Simulation summary

* bare Cu(100), surface Cu atom (bonded to 8 Cu, and to N of the adsorbate; 0.1 Å above the adsorbate-free surface's top heavy atom; one of 4 alike) beside adsorbed atomic N, coverage 0.99 per nm²: r²SCAN+rVV10 smallest bonded Cu–Cu distance 2.48 Å, maximum bond distance r_max(Cu–Cu) 2.62 Å, Cu–N bond length to the adsorbate 1.89 Å